First-principles data

| Crystal | Symmetry | Method | Remark | Magnetic moment per atom [μB per atom] |
|---|---|---|---|---|
| Sm12Sc14Pt7 | Fm-3 | r2SCAN | 4f moments left out; the magnetic order is undecided | 0.11 |
| Mo2ZnN | P63mc | r2SCAN | - | 0.00 |
| Rb2ThBr6 | I4/m | r2SCAN | - | 0.00 |
| PtGa2Br8 | C2/m | r2SCAN+rVV10 | - | 0.00 |
| Li7TmPt2 | R-3m | r2SCAN | 4f moments left out | 0.00 |
| SiBCP | P3m1 | PBE | - | 0.00 |
| CaCrP | P4/nmm | r2SCAN+rVV10 | - | 0.00 |
| Sc2Au2InBi | I-42d | PBE | - | 0.00 |
| MnFeBO4 | Pnma | HSE06 | - | 0.00 |
| TlMn2F5 | Cmmm | r2SCAN+U | - | 0.00 |
| NiSn | P63/mmc | r2SCAN | - | 0.00 |
| GdHg | Pm-3m | r2SCAN | - | 3.90 |